DFT results

HfAuGa (P-6m2) / r2SCAN / Bader charge on Au -1.37 e
MgAgAs-type AuPbY / r2SCAN / Bader charge on Au -1.44 e